DFT results

Crystal & Space group & Case & Method & Remark & Result \\
\hline
Al$_{2}$Lu & #227 & interstitial Lu (Lu$_{\mathrm{i}}$), in an open site, not as a dumbbell, lowest such form found & RPBE + dilute-defect thermodynamics & not checked against measurements & apparent defect formation energy at 300 °C, stoichiometric composition 6.05 eV; apparent defect formation energy at 300 °C, 0.2 at.% excess Al 7.02 eV; apparent defect formation energy at 300 °C, 0.2 at.% excess Lu 5.07 eV \\
cobalt monosilicide & #198 & Si_Co antisite paired with an Co interstitial, lowest such form found & PBEsol + dilute-defect thermodynamics & not checked against measurements & apparent defect formation energy at 300 °C, stoichiometric composition 6.41 eV; apparent defect formation energy at 300 °C, 0.2 at.% excess Co 7.09 eV; apparent defect formation energy at 300 °C, 0.2 at.% excess Si 5.06 eV \\